First-principles data

- Ge impurity at the Σ9 (114)[1-10] symmetric tilt grain boundary in face-centered cubic Rh, areal solute density 1/1.23 nm⁻²: r²SCAN (remark: this method missed its lab check) segregation energy from a substitutional site in bulk Rh (negative if bound) (most stable site) -0.36 eV